Relaxed structures from a DFT study of the aqueous cleavage of the Hf-O bond of Hf(OH)3-OY(OH)2(H2O) (a cluster model of doped or mixed HfO2) by F⁻; 3 further explicit waters

They can include metastable forms and fragments. Learned potentials proposed many of the starting structures.

An intermediate (1 F, 13 H, 1 Hf, 10 O and 1 Y atoms, charge -1, singlet), relaxed in B3LYP-D4 in a continuum of water:
26
pbc="F F F"
O 0.849 2.226 0.655
Y -0.659 1.545 -1.076
O -1.793 -0.333 -2.03
O -2.285 2.96 -0.795
O 0.975 -0.138 -1.089
Hf 1.188 -1.717 0.357
O -0.905 -1.943 -0.18
O 0.905 -0.143 1.787
O 3.244 -1.456 0.478
F 1.656 -3.166 -0.996
O 0.216 2.5 -2.804
O -1.629 0.396 0.961
O 0.961 -3.107 1.862
H 0.981 1.386 1.203
H -2.762 -0.307 -2.042
H -1.322 -2.791 0.027
H -2.98 2.972 -0.125
H -1.534 -1.088 -1.406
H 0.542 2.908 1.271
H 3.579 -0.756 1.054
H -0.06 3.318 -3.236
H 1.162 -0.294 2.707
H -0.825 0.336 1.533
H -1.655 -0.535 0.623
H 1.833 0.249 -1.316
H 0.318 -3.022 2.577

The products' complex (1 F, 13 H, 1 Hf, 10 O and 1 Y atoms, charge -1, singlet), relaxed in B3LYP-D4 in a continuum of water:
26
pbc="F F F"
O 0.579 -2.053 -1.01
Y 0.028 -2.352 1.1
O -1.5 -3.818 0.915
O 1.46 -0.506 1.612
O 1.517 -3.488 2.207
Hf -0.199 2.22 -1.022
O 1.357 3.181 -1.97
O 0.822 0.332 -1.776
O -1.071 3.894 -0.25
F -1.25 2.243 -2.779
O 0.9 1.848 0.731
O -1.524 -0.659 1.697
O -1.701 0.906 -0.326
H 0.185 -2.602 -1.703
H -2.256 -4.412 0.901
H 1.261 0.433 1.268
H 2.415 -0.638 1.522
H 1.454 3.287 -2.925
H 0.707 -0.662 -1.467
H -0.695 4.777 -0.363
H 1.718 0.425 -2.128
H 0.82 2.469 1.468
H -1.634 -0.011 0.906
H -2.415 -0.962 1.926
H 1.405 -4.429 2.397
H -2.383 0.58 -0.93

The reactants' complex (1 F, 13 H, 1 Hf, 10 O and 1 Y atoms, charge -1, singlet), relaxed in B3LYP-D4 in a continuum of water:
26
pbc="F F F"
O 1.071 3.986 -0.417
Y 0.424 1.954 -0.303
O -0.563 1.154 -2.078
O -0.203 -1.319 -1.199
O 0.451 0.34 1.29
Hf -0.552 -1.602 1.076
O -1.692 -3.228 0.535
O 1.31 -2.463 0.96
O -2.194 -0.286 0.818
F 2.367 -1.436 -1.389
O -1.733 2.217 0.643
O 2.503 1.007 -0.895
O -0.72 -1.96 3.07
H 1.54 4.596 0.166
H -0.218 1.27 -2.974
H 0.78 -1.414 -1.372
H -0.436 -0.427 -1.606
H -1.905 -3.416 -0.389
H 1.882 -2.193 0.214
H -2.998 -0.632 0.406
H -2.044 1.24 0.724
H -2.398 2.68 0.112
H 3.034 1.443 -1.578
H 2.495 0.006 -1.116
H 1.312 0.237 1.72
H -1.514 -1.757 3.582
